BiInS2 (space group P21/m) / HSE06 with spin-orbit coupling / HSE06 energy gap without minus with spin-orbit interaction 0.23 eV
Sc3SbTe3 (space group #221) / HSE06 with spin-orbit coupling / HSE06 energy gap without minus with spin-orbit interaction 0.00 eV